Crystal; System; Method; Remark; Result
a-GeSe₂; one H2 molecule, at one cell's bottleneck, in a ring of 11 Ge and 11 Se atoms, centred 2.54 Å from the nearest atom of the undisturbed glass, closest contact H to Se 2.60 Å, at the transition state; r2SCAN+rVV10; a learned potential made the glass; "molecular Bader charge -0.03 e; molecular bond distance d_mol 0.747 Å; largest atomic displacement u_max (glass atoms only) 0.29 Å; glass deformation energy E_def 0.07 eV"
x = 1.75 composition of a-SiOₓ modeled by Si₄₀O₇₀; one triplet O2 molecule, static geometry at the minimum-energy site of one simulation cell, centre 3.26 Å from the closest atom of the guest-free glass, closest contact O···O = 3.21 Å; r2SCAN+rVV10; "the glass is a bond-switching model; the search can miss sites where the gas takes an electron or reacts"; "molecular Bader charge -0.01 e; ratio of the molecule's spin magnetic moment to its gas-phase value 0.99; molecular bond distance d_mol 1.225 Å; largest atomic displacement u_max (glass atoms only) 0.02 Å; glass deformation energy E_def 0.00 eV"
a-MgAl₂O₄; one H2 molecule, most stable site in a single supercell, center 2.45 Å from the nearest unperturbed host atom, shortest guest–host distance d(H–O) = 2.28 Å, static; r2SCAN+rVV10; a learned potential made the glass; "molecular Bader charge -0.03 e; molecular bond distance d_mol 0.750 Å; largest atomic displacement u_max (glass atoms only) 0.12 Å; glass deformation energy E_def 0.03 eV"
a-GeS₂; one N2 molecule, most stable site in a single supercell, center 3.78 Å from the nearest unperturbed host atom, shortest guest–host distance d(N–S) = 3.28 Å, static; r2SCAN+rVV10; a learned potential made the glass; "molecular Bader charge -0.02 e; molecular bond distance d_mol 1.112 Å; largest atomic displacement u_max (glass atoms only) 0.07 Å; glass deformation energy E_def 0.00 eV"
a-Hf₂Si₂O₅N₂; one triplet O2 molecule, guest at the transition state in a single cell's bottleneck, centred 1.77 Å from the closest atom of the undisturbed network, shortest nonbonded contact O···O = 2.32 Å; r2SCAN+rVV10; "a learned potential made the glass; bonds of the glass change; the search can miss sites where the gas takes an electron or reacts; for the intact gas, which may also react with the glass; what the saddle joins is unconfirmed; the top is approximate, as no saddle converged"; "molecular Bader charge -0.17 e; ratio of the molecule's spin magnetic moment to its gas-phase value 0.91; molecular bond distance d_mol 1.231 Å; largest atomic displacement u_max (glass atoms only) 0.66 Å; glass deformation energy E_def 1.38 eV"
organosilicate glass (SiCOH) with one methyl group to each Si (modelled as Si22C22O33H66); one NO molecule, at one cell's lowest site, centred 2.16 Å from the nearest atom of the undisturbed glass, closest contact N to H 2.45 Å, at rest; r2SCAN+rVV10; "the glass is a bond-switching model; the search can miss sites where the gas takes an electron or reacts"; "molecular Bader charge -0.02 e; ratio of the molecule's spin magnetic moment to its gas-phase value 0.97; molecular bond distance d_mol 1.165 Å; largest atomic displacement u_max (glass atoms only) 0.62 Å; glass deformation energy E_def 0.04 eV"
a-TiSi₂O₆; one NH3 molecule, at one cell's bottleneck, in a ring of 1 Ti, 5 Si and 6 O atoms, centred 1.66 Å from the nearest atom of the undisturbed glass, closest contact H to O 1.76 Å, at the transition state; r2SCAN+rVV10; "a learned potential made the glass; one of the path's saddles is unconfirmed, so the barrier may be too low; a lower path may be missing"; "molecular Bader charge 0.09 e; maximum intramolecular bond distance 1.022 Å; largest atomic displacement u_max (glass atoms only) 0.87 Å; glass deformation energy E_def 1.41 eV"
B/P co-doped amorphous silica (3 B and 2 P per 14 Si, Si₂₈B₆P₄O₇₅ supercell); one HF molecule, at one cell's bottleneck, in a ring of 7 Si, 1 B, 3 P and 11 O atoms, centred 2.33 Å from the nearest atom of the undisturbed glass, closest contact H to O 1.65 Å, at the transition state; r2SCAN+rVV10; "the glass is a bond-switching model; for the intact gas, which may also react with the glass"; "molecular Bader charge -0.04 e; molecular bond distance d_mol 0.960 Å; largest atomic displacement u_max (glass atoms only) 0.26 Å; glass deformation energy E_def 0.21 eV"
a-Al₂O₃; one triplet O2 molecule, at one cell's bottleneck, in a ring of 5 Al and 5 O atoms, centred 1.92 Å from the nearest atom of the undisturbed glass, closest contact O to Al 2.14 Å, at the transition state; r2SCAN+rVV10; "a learned potential made the glass; the search can miss sites where the gas takes an electron or reacts; for the intact gas, which may also react with the glass; the gas is partly an ion, which semilocal DFT favours; some of the gas's spin passes to the glass; a lower path may be missing"; "molecular Bader charge -0.54 e; ratio of the molecule's spin magnetic moment to its gas-phase value 0.77; molecular bond distance d_mol 1.277 Å; largest atomic displacement u_max (glass atoms only) 0.42 Å; glass deformation energy E_def 1.23 eV"